{"formula": "monoclinic HfO2", "sg": "P21/c, #14", "case": "Lu substituting for Hf next to Nb substituting for Hf (Lu_Hf–Nb_Hf), charge -1, spin 1/2, about C1 symmetry, nucleus: O with 1 Hf at 2.01 Å, 1 Nb at 2.02 Å and 1 Lu at 2.25 Å, 2.02 Å from the atom with the most spin", "xc": "PBEsol on HSE06 geometries", "¹⁷O A_iso [MHz]": 4.45, "¹⁷O dipolar hyperfine coupling T (A∥ = a_iso + 2T) [MHz]": -4.38, "¹⁷O NQCC [MHz]": -1.49, "spin-up minus spin-down electron count in the atom's Voronoi cell [electrons]": 0.042}
{"formula": "sapphire (Al2O3)", "case": "Tc substituting for Al (Tc_Al), charge -1, spin 1/2, about C3 symmetry, nucleus: O with 4 Al at 1.83 to 2.01 Å, 4.4 Å from the atom with the most spin, mean of 3 alike", "xc": "DD-PBE0 on HSE06 geometries", "¹⁷O A_iso [MHz]": -1.39, "¹⁷O dipolar hyperfine coupling T (A∥ = a_iso + 2T) [MHz]": -0.27, "¹⁷O NQCC [MHz]": 2.17, "spin-up minus spin-down electron count in the atom's Voronoi cell [electrons]": 0.001}